BaPb2Br6 (space group P-31m) | r²SCAN+rVV10 | nearest neighbours (Pb–Br) 3.02 Å | nearest neighbours (Ba–Br) 3.21 Å
Mg5Ti (space group Pmma, orthorhombic) | r²SCAN | nearest neighbours (Mg–Ti) 2.94 Å | nearest neighbours (Mg–Mg) 2.98 Å
ordered K0.5Li0.5BeF3 (space group C2/c, monoclinic) | r²SCAN | nearest neighbours (Be–F) 1.51 Å | nearest neighbours (Li–F) 1.99 Å | nearest neighbours (K–F) 2.59 Å
MgTiFe4 (space group F-43m, cubic) | r²SCAN | nearest neighbours (Fe–Fe) 2.43 Å | nearest neighbours (Mg–Fe) 2.85 Å | nearest neighbours (Ti–Fe) 2.85 Å